First-principles data

DFT (r2SCAN) gives orthorhombic In2BSbAs2 (Imm2) (+1% uniaxial strain along [100]) a mean density of states in a window of roughly ±0.2 eV centred on E_F of 0.104 states/eV per atom, a ΔE vs. the undeformed cell of 0.531 meV/atom and a σ_uniaxial (tensile > 0) of 0.770 GPa. optPBE-vdW predicts that BaHfSe3 (P63/mmc) (on the lattice of BaTiSe3) (remark: doubtful) has a mean density of states in a window of roughly ±0.2 eV centred on E_F of 0.239 states/eV per atom. DFT (LDA) gives trigonal BaIrSiO6 (P312) (+6.75% shear strain between [0001] and [11-20]) a mean density of states in a window of roughly ±0.2 eV centred on E_F of 0.761 states/eV per atom, a spin polarization near E_F of 13.91 % and a max. atomic spin moment m_s of 0.333 Bohr magnetons. TASK gives trigonal Al2CuInO5 (P3m1) (on the lattice of Sc2CuInO5) a mean density of states in a window of roughly ±0.2 eV centred on E_F of 0.326 states/eV per atom and a max. atomic spin moment m_s of 0.097 Bohr magnetons. r²SCAN+rVV10 gives trigonal Cr2AsTe6 (P-31m) (on the lattice of Cr2SbTe6) a mean density of states in a window of roughly ±0.2 eV centred on E_F of 0.556 states/eV per atom, a spin polarization near E_F of 0.82 % and a max. atomic spin moment m_s of 3.104 Bohr magnetons. DFT-PBEsol gives CoPtNi2Si4 (I4mm) a mean density of states in a window of roughly ±0.2 eV centred on E_F of 0.342 states/eV per atom. DFT (r2SCAN) predicts that rhombohedral Ti4InGaC2 (R-3m) (on the lattice of Hf4InGaC2) has a mean density of states in a window of roughly ±0.2 eV centred on E_F of 0.390 states/eV per atom. rev-vdW-DF2 predicts that Sn3S3Se2Te (P3m1) (+1.6% biaxial strain in the (0001) plane) (remark: doubtful: the average over energy may be far from the value at the Fermi level itself, and can even change the other way) has a mean density of states in a window of roughly ±0.2 eV centred on E_F of 0.178 states/eV per atom. hybrid DFT (HSE06) predicts that tetragonal Ir5Al (P4/mmm) has a mean density of states in a window of roughly ±0.2 eV centred on E_F of 0.450 states/eV per atom. hybrid DFT (HSE06) predicts that cubic TiAuNiGa (F-43m) has a mean density of states in a window of roughly ±0.2 eV centred on E_F of 0.375 states/eV per atom and an average electron speed at the Fermi level of 5.936 10⁵ m/s. hybrid DFT (HSE06) predicts that tetragonal Zr2WAu (P4/mmm) has a mean density of states in a window of roughly ±0.2 eV centred on E_F of 0.542 states/eV per atom and an average electron speed at the Fermi level of 6.020 10⁵ m/s. PBEsol+SOC predicts that rhombohedral Ir3Al3Si (R-3m) has a mean density of states in a window of roughly ±0.2 eV centred on E_F of 0.452 states/eV per atom. DFT-PBEsol gives orthorhombic TiMoPdSi3 (Amm2) a mean density of states in a window of roughly ±0.2 eV centred on E_F of 0.629 states/eV per atom. WC predicts that Sr2TiNbO6 (Fm-3m) has a mean density of states in a window of roughly ±0.2 eV centred on E_F of 0.208 states/eV per atom. DFT-PBEsol predicts that tetragonal AuZn2Ge (P4/mmm) has a mean density of states in a window of roughly ±0.2 eV centred on E_F of 0.317 states/eV per atom and an average electron speed at the Fermi level of 10.24 10⁵ m/s. DFT (r2SCAN) predicts that rhombohedral Mg2PtGaO6 (R3) has a mean density of states in a window of roughly ±0.2 eV centred on E_F of 0.506 states/eV per atom.